compound & system & functional & remark & isotropic component of the silver-107 hyperfine tensor [MHz] & anisotropic ¹⁰⁷Ag hyperfine constant b (A∥ = a + 2b) [MHz] \\
\hline
wurtzite ZnO & sulfur–silver defect pair (S_O–Ag_Zn), charge 0, spin 1/2, about C3v symmetry, nucleus: Ag with 3 O at 2.19 to 2.21 Å and 1 S at 2.32 Å, part of the defect and with the most spin & DD-PBE0 on HSE06 geometries & transition-metal guests' couplings missed their lab check; the orbital term is left out, and may be large & 86.6 & -28.9 \\